## Bi2O2S in I4/mmm, (001) surface
r²SCAN results
surface energy: 0.40 J/m^2

## perovskite YGaO3
r²SCAN results
mass density: 6.25 g/cm^3
energy above the convex hull of competing phases: 31 meV per atom
E_coh per atom: 6.10 eV per atom

## CuCdAlS3 in C222, No. 21
r2SCAN+rVV10 results
E_f: -0.89 eV per atom

## ν-dysprosium borate
r2SCAN0 results
high-frequency dielectric constant: 3.15
min. optical phonon freq. (Γ point): 82 cm-1
wavenumber of the highest vibrational mode at the Brillouin zone center with TO–LO splitting: 1532 cm-1